DFT results

Crystal & System & Method & WF [eV] \\
\hline
D023-ZrGa₃ & (100)-oriented surface, 8.0 Å film & WC & 4.0 \\